First-principles data

Al₃Ru₂Ti (Pmmm, #47) by LDA => heat of formation -0.52 eV/atom